Calculated properties

[r²SCAN+rVV10] cubic Ca3SnO (110) on top of hexagonal CdSe (11-20): work of separation = 1.08 J/m², shortest film–substrate distance = 2.73 Å, dipole-induced potential shift at the interface = -1.98 eV
[r²SCAN+rVV10] hexagonal WN (0001) on top of rhombohedral Bi2Te3 (0001) (remark: this method failed a lab check: work of separation): work of separation = 1.65 J/m²
[r²SCAN+rVV10] Cmcm CaAg(001) on Fm-3m CaF2(111) (remark: this method failed a lab check: work of separation): work of separation = 0.510 J/m²
[r²SCAN+rVV10] hexagonal Zr (10-10) on top of InSe (0001) (P6_3/mmc) (remark: this method failed a lab check: work of separation): work of separation = 2.51 J/m²